Simulation summary

interstitial H near the SiO2/Si(111) interface, amorphous SiO2 layer, 0.1 Å away from interface 2, bonded to 2 silicon atom(s) when the charge is +1 and 1 when it is -1 / DFT-HSE06 (remark: one site in one model; a metastable level; this method missed its lab check) / defect level (+1/0) above E_V of silicon: 0.94 eV / distance of the (+1/0) trap level below E_C of Si: 0.19 eV / +1/0 CTL referenced to the VBM of amorphous SiO2: 4.58 eV / (+1/0) charge transition level below the CBM of amorphous SiO2: 2.89 eV / defect level (0/-1) above E_V of silicon: 0.86 eV / distance of the (0/-1) trap level below E_C of Si: 0.26 eV